Q: What does RPBE//rev-vdW-DF2 give for HCHO adsorbed on Ir(111) precovered with 1.9 hfac per nm² (1.61 nm² cell, hfac: hexafluoroacetylacetonate) (remark: the same calculation in rev-vdW-DF2 missed its lab check on clean surfaces; an adsorbed state may be short-lived; the clean surface's cell may differ in width)?
A: The adsorption energy difference from the bare surface (positive if weaker) is 0.21 eV.

Task: estimate the r2SCAN+rVV10//rev-vdW-DF2 result for Ru(CO)4 adsorbed on Al-terminated RuAl(100) precovered with 5.6 CH3 per nm² (1.07 nm² cell) (remark: the same calculation in rev-vdW-DF2 missed its lab check on clean surfaces; the layer rearranges into a higher form than its reference, and a lower one may exist; it may split as it lands).
Answer: adsorption energy difference from the bare surface (positive if weaker) 1.01 eV

Task: estimate the r2SCAN+rVV10//rev-vdW-DF2 result for IrCl(CO)3 adsorbed on Si-terminated IrSi(011) (axes b < a < c) precovered with 7.6 CH3 per nm² (1.57 nm² cell) (remark: the same calculation in rev-vdW-DF2 missed its lab check on clean surfaces; an adsorbed state may be short-lived; it may split as it lands; it binds differently on the clean surface).
Answer: adsorption energy difference from the bare surface (positive if weaker) 2.86 eV

Q: What does r2SCAN+rVV10//rev-vdW-DF2 give for HCOO adsorbed on a (10-15) ruthenium surface already carrying 1.8 ethylcyclopentadienyl ligands per square nanometer (1.69 nm² cell) (remark: the same calculation in rev-vdW-DF2 missed its lab check on clean surfaces; the clean surface's cell may differ in width)?
A: The adsorption energy difference from the bare surface (positive if weaker) is -0.10 eV.

Q: What does RPBE//rev-vdW-DF2 give for NH2 adsorbed on Rh(211) precovered with 1.7 acac per nm² (1.78 nm² cell, acac: acetylacetonate) (remark: the same calculation in rev-vdW-DF2 missed its lab check on clean surfaces; the clean surface's cell may differ in width)?
A: The adsorption energy difference from the bare surface (positive if weaker) is 0.10 eV.

Task: estimate the r2SCAN+rVV10//rev-vdW-DF2 result for AlH(CH3) adsorbed on Al-terminated θ-CuAl2(001) precovered with 1.1 iPr-amd per nm² (1.83 nm² cell, iPr-amd: N,N'-diisopropylacetamidinate) (remark: the same calculation in rev-vdW-DF2 missed its lab check on clean surfaces; the clean surface's cell may differ in width).
Answer: adsorption energy difference from the bare surface (positive if weaker) -0.01 eV

Task: estimate the RPBE//rev-vdW-DF2 result for SiH3 adsorbed on Co/Si-terminated CoSi(100) precovered with 1.9 (Cp) per nm² (1.56 nm² cell) (remark: the same calculation in rev-vdW-DF2 missed its lab check on clean surfaces; the clean surface's cell may differ in width).
Answer: adsorption energy difference from the bare surface (positive if weaker) -0.02 eV

Task: estimate the optB88-vdW//rev-vdW-DF2 result for TiBr4 adsorbed on Si-terminated C54-TiSi2(111) precovered with 8.8 CH3 per nm² (1.36 nm² cell) (remark: the same calculation in rev-vdW-DF2 missed its lab check on clean surfaces; the surface itself rearranges; an adsorbed state may be short-lived; may include a further rebuilding of the surface; it binds differently on the clean surface).
Answer: adsorption energy difference from the bare surface (positive if weaker) 0.30 eV

Q: What does optB88-vdW//rev-vdW-DF2 give for Mo(C6H6)2 adsorbed on Mo(321) precovered with 10.8 O per nm² (1.67 nm² cell) (remark: the same calculation in rev-vdW-DF2 missed its lab check on clean surfaces; includes a transfer of charge that depends on the cell, and is probably overstated; an adsorbed state may be short-lived; it may split as it lands; an adsorbate's ring lies on the surface, and has nearly left its metal; it binds differently on the clean surface)?
A: The adsorption energy difference from the bare surface (positive if weaker) is 3.31 eV.

Task: estimate the optB88-vdW//rev-vdW-DF2 result for MoO2Cl2 adsorbed on Si-terminated Mo3Si(110) precovered with 7.4 CH3 per nm² (1.35 nm² cell) (remark: the same calculation in rev-vdW-DF2 missed its lab check on clean surfaces; the surface itself rearranges; the layer rearranges into a higher form than its reference, and a lower one may exist; it may split as it lands; the layer has a lower arrangement that the search missed).
Answer: adsorption energy difference from the bare surface (positive if weaker) 1.68 eV

Q: What does rev-vdW-DF2 give for SiH2I* on PF3-precovered Ni-terminated δ-Ni2Si(100) (cell axes ordered b < a < c, 2.9 PF3 per nm²) (1.05 nm² cell) (remark: this method missed its lab check on clean surfaces; the layer rearranges into a higher form than its reference, and a lower one may exist; a pose with a barely broken bond is lower; an adsorbed state may be short-lived)?
A: The adsorption energy difference from the bare surface (positive if weaker) is 0.40 eV.

Task: estimate the optB88-vdW//rev-vdW-DF2 result for SiHCl3 adsorbate on Ni/Si-terminated NiSi(111) with a preadsorbed iPr-dad density of 0.6 nm⁻² (1.54 nm² cell, iPr-dad: 1,4-diisopropyl-1,4-diazabutadiene) (remark: the same calculation in rev-vdW-DF2 missed its lab check on clean surfaces; the clean surface's cell may differ in width).
Answer: adsorption energy difference from the bare surface (positive if weaker) -0.15 eV

Task: estimate the r2SCAN+rVV10//rev-vdW-DF2 result for AlH3(N(CH3)3) adsorbed on Al/Co-terminated CoAl(110) precovered with 6.6 Cl per nm² (0.91 nm² cell) (remark: the same calculation in rev-vdW-DF2 missed its lab check on clean surfaces; the layer rearranges into a higher form than its reference, and a lower one may exist; it may split as it lands; the slab's lower magnetic state isn't used).
Answer: adsorption energy difference from the bare surface (positive if weaker) 0.84 eV

Task: estimate the rev-vdW-DF2 result for TiCl4/Al3Ti(110) (Al termination, C2H5 precoverage 5.7 nm⁻²) (1.4 nm² cell) (remark: this method missed its lab check on clean surfaces; it binds differently on the clean surface).
Answer: adsorption energy difference from the bare surface (positive if weaker) 1.97 eV

Task: estimate the optB88-vdW//rev-vdW-DF2 result for AlH3(N(CH3)3) adsorbed on Al/Rh-terminated RhAl(110) precovered with 5.9 Cl per nm² (1.01 nm² cell) (remark: the same calculation in rev-vdW-DF2 missed its lab check on clean surfaces; the layer rearranges into a higher form than its reference, and a lower one may exist; it may split as it lands).
Answer: adsorption energy difference from the bare surface (positive if weaker) 0.19 eV

Task: estimate the r2SCAN+rVV10//rev-vdW-DF2 result for SiH3CH3 adsorbed on Si-terminated MnP-type RhSi(011) (axes b < a < c) precovered with 4.4 PF3 per nm² (1.58 nm² cell) (remark: the same calculation in rev-vdW-DF2 missed its lab check on clean surfaces; it binds differently on the clean surface).
Answer: adsorption energy difference from the bare surface (positive if weaker) 0.26 eV

Task: estimate the RPBE//rev-vdW-DF2 result for Nb(CH3)3Cl2/Si-terminated NbSi2(10-12) with an Cl precoverage of 7.8 nm⁻² (1.53 nm² cell) (remark: the same calculation in rev-vdW-DF2 missed its lab check on clean surfaces; the surface itself rearranges; an adsorbed state may be short-lived; the layer has a lower arrangement that the search missed; it binds differently on the clean surface).
Answer: adsorption energy difference from the bare surface (positive if weaker) -0.11 eV

Task: estimate the r2SCAN+rVV10//rev-vdW-DF2 result for Al(C2H5)3/Al-terminated Al3Ta(110) with an I precoverage of 5.0 nm⁻² (1.4 nm² cell) (remark: the same calculation in rev-vdW-DF2 missed its lab check on clean surfaces; an adsorbed state may be short-lived; it may split as it lands; it binds differently on the clean surface).
Answer: adsorption energy difference from the bare surface (positive if weaker) 0.90 eV

Task: estimate the r2SCAN+rVV10//rev-vdW-DF2 result for Al(CH3)2Cl adsorbed on Al/Sc-terminated Al3Sc(111) precovered with 2.5 acac per nm² (2.03 nm² cell, acac: acetylacetonate) (remark: the same calculation in rev-vdW-DF2 missed its lab check on clean surfaces; an adsorbed state may be short-lived; the clean surface's cell may differ in width; it binds differently on the clean surface).
Answer: adsorption energy difference from the bare surface (positive if weaker) 0.25 eV

Task: estimate the rev-vdW-DF2 result for CH3 adsorbed on Al/Ni-terminated NiAl(110) precovered with 3.0 (EtCp) per nm² (1.64 nm² cell) (remark: this method missed its lab check on clean surfaces; the clean surface's cell may differ in width).
Answer: adsorption energy difference from the bare surface (positive if weaker) 0.13 eV

Task: estimate the RPBE//rev-vdW-DF2 result for the WCl5 adsorbate on a tetragonal WSi2(112) slab with Si termination and a pre-existing Cl adlayer of 6.4 atoms nm⁻² (1.24 nm² cell) (remark: the same calculation in rev-vdW-DF2 missed its lab check on clean surfaces; the surface itself rearranges; the layer has a lower arrangement that the search missed; may include a further rebuilding of the surface; it binds differently on the clean surface).
Answer: adsorption energy difference from the bare surface (positive if weaker) 1.78 eV